compound & space group & case & theory & remark & result \\
\hline
α-cristobalite SiO2(101) with 4.9 single silanols per nm² & - & band of the antisymmetric Al-C stretch of CH3 bonded to two Al (mixed with the symmetric Al-C stretch of CH3 bonded to Al; one mode per cell) at the reacting site after the step O-SiMe3* + Al2Me6 → O-Al2Me5* + SiMe4 (earlier: SiMe3(NMe2) binds at O-H and loses NMe2 as HNMe2), 1.6 nm² cell & GGA-PBEsol & not checked against measurements; the product may have lower forms & IR intensity per cell from the dynamic dipole normal to the surface 3.2 km/mol \\
rhenium (Re) & P6₃/mmc & substitutional Zn & r²SCAN & - & Zn Bader charge 0.11 e; magnetic moment on the Zn atom 0 Bohr magnetons; defect relaxation volume -1.2 Å³; d_min(Zn-Re) 2.74 Å \\
a single Cr adatom at an A step (with a square microfacet) of Ni(111) & - & - & transition-state theory on RPBE & the same calculation in r2SCAN+rVV10 missed its lab check on barriers & hop-over (roll-over) step-descent rate per path at 25 °C 4200 s⁻¹; hop-over (roll-over) step-descent rate per path at 100 °C 220000 s⁻¹; hop-over (roll-over) step-descent rate per path at 250 °C 2.1e+07 s⁻¹; hop-over (roll-over) step-descent rate per path at 400 °C 2.6e+08 s⁻¹ \\
reaction Ru(C6H6)(tmm)* + O* → Ru(CH2C(CH)CH2)(C6H6)* + OH* on Ru(0001) precovered with 10.1 O per nm² & - & 1.59 nm² cell, tmm: trimethylenemethane & optB88-vdW//rev-vdW-DF2 & the same calculation in rev-vdW-DF2 missed its lab check on clean surfaces' barriers & energy barrier measured from the isolated adsorbed reactants 1.06 eV \\
the aqueous cleavage of the Si-Si bond of Si(SiH3)F2-SiH3 (a cluster model of silicon) by OH⁻ & - & 1 further explicit water, etchant at 1 mol/L, associative path & ωB97M-V/SMD//B3LYP-D4 & this method missed its lab check; with so few waters the barrier may be far off & electronic part (gas phase) of the Gibbs activation barrier at 25 °C 32.2 kJ mol⁻¹; continuum solvation correction ΔΔG_solv to the free-energy barrier at 25 °C 14.6 kJ mol⁻¹; ZPE contribution to ΔG‡ at 25 °C -5.6 kJ mol⁻¹; thermal enthalpy contribution to ΔG‡ at 25 °C -0.4 kJ mol⁻¹; entropic contribution (−TΔS‡) to the Gibbs free energy of activation at 25 °C -1.8 kJ mol⁻¹ \\
fluorinated (1̄11) surface of monoclinic ZrO₂ (18.0 F per nm²) & - & etch step HCl(g) → Cl (on 1 Zr) + H (on 1 O), with the surface's Zr-F, Zr-F and Zr-F formed, and F-Zr, Zr-F and Zr-F parted (HCl splitting its H-Cl bond, starting over Zr and O), 1.33 nm² cell & HSE06-D3(BJ)//r2SCAN+rVV10 & the surface is metastable, as it has a lower form & computed band gap of the thin slab before the reaction step, including surface states 5.85 eV; highest occupied level of the slab relative to the vacuum level before reaction -10.50 eV; lowest unoccupied orbital energy of the initial slab on the absolute vacuum scale -4.65 eV; computed gap between the highest occupied and lowest unoccupied levels of the thin slab with adsorbed products, including surface states 4.73 eV \\
reaction Ni(CH2CHCH2)(Cp)* → Ni(CH2CHCH)(Cp)* + H* on Si-terminated NiSi2(111) precovered with 5.2 H per nm² & - & 1.15 nm² cell & r2SCAN+rVV10//rev-vdW-DF2 & the same calculation in rev-vdW-DF2 missed its lab check on clean surfaces' barriers & activation energy from the adsorbed reactant 1.25 eV; E_TS − E(gas-phase reactant) -0.51 eV \\
4H-SiC(0001):H (1 H per top Si) & - & etch step (*C)3Si• + SF4(g) → (*C)3SiF + SF3(g) (the dangling bond taking F from SF4), 0.98 nm² cell & HSE06-D3(BJ)//r2SCAN+rVV10 & not checked against measurements; on the hexagonally stacked one of this polytype's two terraces & pre-reaction adsorption energy (negative = favorable) -0.35 eV; adsorbed product complex energy with respect to the isolated reactants -2.77 eV \\
Au(111) (clean surface) & - & ordered monolayer of the phosphonic acid C6H2F5O3P (R-PO(OH)2 → RPO3H* + ½ H2, R = pentafluorophenyl), 2.75 molecules per nm², 1 per cell & BEEF-vdW on rev-vdW-DF2 geometries & this kind of calculation missed its lab check; such changes were mostly too negative; without the herringbone reconstruction & work function shift ΔΦ on coating 0.80 eV \\
a free-standing (001) film of 6 cation layers cut from polar orthorhombic (Pca21) ZrO2 & - & polar axis c, 1×2 cell, with 2 × (OH⁻ added on the positive face and H⁺ added on the negative face), doped with 2 Sm for Zr and 1 O vacancy per 53 Å² cell, dopants in the middle layers & PBEsol on r2SCAN+rVV10 geometries & not checked against measurements; the doped film is only metastable; includes a rearrangement of a face; sensitive to the arrangement of H; its sign can depend on which middle layer the dopants took & change in vacuum-level discontinuity on dopant incorporation (surface with positive polarization charge minus surface with negative polarization charge) -1.33 eV \\
β-Si3N4(0001) with 6.0 OH and 6.0 NH per nm² & - & C atom (bonded to 3 H and C; C-C 1.53 Å; one of 2 alike) of intact adsorbed AlEt3, coverage 0.67 per nm² & HSE06 ΔSCF on r2SCAN+rVV10 geometries & its lab check passed, but had no case like this; the surface is metastable, as it has a lower form & C 1s core ionization energy (relative to the vacuum level of the surface with no adsorbate, calibrated using one experimental peak) 289.73 eV \\
bare anatase TiO₂(001) & - & etch step *TiF2 + HF(g) → *TiF2-F + H (on 1 F) (HF splitting its H-F bond; once the site has reacted with 2 HF), 1.28 nm² cell & RPBE//r2SCAN+rVV10 & not checked against measurements; an adsorbed atom ends beneath the surface; other bonds change too; the surface is metastable, as it has a lower form & ΔE_rxn for the same dissociation from isolated reactants to the lowest-energy product located (not necessarily the bonding shown in the equation) -0.12 eV \\